DFT results

r²SCAN-L run on SnZr2Ag [I4/mmm] finished: V/N = 21.0 Å³ per atom